freestanding ZrO2 membrane with (100) faces and 8 cation layers, derived from the tetragonal P42/nmc polymorph, indexing cell 3.6 Å × 3.6 Å × 5.2 Å, H2O uptake of 4 per 37 Å² per side
functional: one-shot HSE06 on r2SCAN+rVV10 orbitals and geometries
remark: not checked against measurements; some molecules are loosely bound and turn easily; sensitive to the arrangement of H; the k-mesh can miss a band edge
E_vac − E_VBM averaged over both surfaces: 8.14 eV
electron affinity averaged over both surfaces: 2.21 eV
calculated bandgap (counting any surface states): 5.9 eV

isolated slab with 6 metal-atom layers built from bulk antipolar Pbca Hf0.5Zr0.5O2 in the (010) orientation, indexed on a 10.0 × 5.2 × 5.1 Å cell, Hf and Zr in alternate planes, in-plane lattice relaxed, with areas as cut, bare
functional: r2SCAN+rVV10
remark: not checked against measurements; the k-mesh can miss a band edge
depth of the valence band maximum below the higher of the two surface vacuum levels: 8.29 eV
IP (surface with the lower vacuum level): 7.46 eV
electron affinity (EA) at the higher-vacuum-level face: 4.75 eV
electron affinity of the surface with the lower vacuum level: 3.91 eV
calculated bandgap (counting any surface states): 3.5 eV

freestanding HfO2 membrane with (101) faces and 6 cation layers, derived from the tetragonal P42/nmc polymorph, bare surfaces, 1 × 2 lateral supercell, indices for lattice parameters 3.6, 3.6 and 5.2 Å
functional: r2SCAN+rVV10
remark: the same calculation in HSE06 missed its lab check; it may have no barrier to the lower form; only metastable; the k-mesh can miss a band edge
ionisation energy I from bulk Ev (mean of top and bottom faces): 7.59 eV